Calculated properties

According to transition-state theory on rev-vdW-DF2//r2SCAN+rVV10, the etch step (*NH)2(*O)Si(OH) + HF(g) + H2O(g) → (*NH)(*O)SiF(OH) + *NH2 + H2O(g) (HF breaking the Si-N back bond, with H2O as the proton's relay) on amorphous Si₂N₂O with NH₂, OH and NH surface densities of 1.7, 3.4 and 3.4 nm⁻², respectively (at the Si that starts bonded to O at 1.62, O at 1.66, N at 1.70 and N at 1.73 Å, whose 1.73 Å bond breaks, 1.18 nm² cell) (remark: r2SCAN+rVV10 missed its lab check on barriers; its edge-sharing tetrahedra may be unusually reactive; one patch of a glass that a learned potential made; one site of one small amorphous model; the surface is metastable, as it has a lower form) has a base-10 logarithm of the first-order rate constant in s⁻¹ for reaction of the adsorbed reactant at 25 °C of -5.5, a base-10 logarithm of the first-order rate constant in s⁻¹ for reaction of the adsorbed reactant at 250 °C of 1.6 and a base-10 logarithm of the first-order rate constant in s⁻¹ for reaction of the adsorbed reactant at 600 °C of 5.2.
According to LAK on r2SCAN geometries, an In atom (neighbours O at 2.05, 2.13, 2.15, 2.17, 2.23 and 2.63 Å; nearest metal Ga at 3.12 Å; 3.2 Å from the defect) at interstitial H (charge 0; as H on metal; nearest metals Zn at 1.8 Å, Ga at 2.2 Å, In at 3.2 Å, In at 3.3 Å and Ga at 3.3 Å) in amorphous indium gallium zinc oxide with an atomic ratio of In:Ga:Zn = 1:2:1 (remark: a learned potential made the glass; the structure isn't a minimum in HSE06; the isotropic part lacks core polarization; this form is never the stable one in HSE06) has a ¹¹⁵In isotropic hyperfine coupling constant of -22.5 MHz, a ¹¹⁵In hyperfine coupling tensor principal component (smallest in magnitude) of -21.9 MHz, an A_mid(¹¹⁵In) (hyperfine principal value of intermediate magnitude) of -22.1 MHz and a ¹¹⁵In hyperfine coupling tensor principal component (largest in magnitude) of -23.4 MHz.
At the ωB97X-D3(BJ) level, gaseous SiPh(OMe)3⁺ (doublet, cation of: trimethoxy(phenyl)silane) shows a ZPE of 5.968 eV.
At the hybrid DFT (HSE06) level, YB₁₂ in Fm3̄m (r2SCAN structure) shows a mean Fermi velocity v_F of 12.1 ×10⁵ m/s.
According to r2SCAN+rVV10, SO₂ adsorbed on the α-cristobalite SiO₂ (101) surface (4.9 single silanols nm⁻²) (coverage 0.61 per nm², intact) has a Q_Bader(adsorbate), net of -0.03 e and a shift in the local vacuum level above the surface upon adsorption of -0.26 eV.
At the HSE06 on r2SCAN geometries level, an O atom (bonded to 2 In and 1 Zn at 1.89 to 2.08 Å) in indium zinc oxide (amorphous, 5 In per 1 Zn) (defect-free, quenched sample 2) (remark: such values missed their lab check; a learned potential made the glass) shows a ¹⁷O QCC (C_Q) of -5.34 MHz.
According to DFT (r2SCAN), a Zn atom (bonded to 4 O; to 5 O without the defect; 2.32 Å from the defect) at an O vacancy (charge +2; the missing O was bonded to 3 In and 1 Zn; nearest metals In at 2.2 Å, Zn at 2.3 Å, In at 2.4 Å, In at 2.6 Å and Ga at 3.1 Å) in non-crystalline InGaZnO₄ (remark: such values missed their lab check; a learned potential made the glass) has a C_Q (e²qQ/h) of ⁶⁷Zn of -19.8 MHz and an EFG tensor asymmetry of 0.86.
At the RPBE on r2SCAN+rVV10 geometries level, a slab of Pca2_1 Hf₀.₅Zr₀.₅O₂(001) in contact on both sides with the (001) surface of short-circuited nickel electrodes (8 cation planes thick, ordered alloy, fcc Ni strained to fit the film, abrupt single-domain model, polarization counted from cubic fluorite) (remark: the same calculation in r2SCAN+rVV10 missed its lab check; includes any change in the interface's bonding) shows a Φ_n(P away from electrode) − Φ_n(P toward electrode) of -0.17 eV.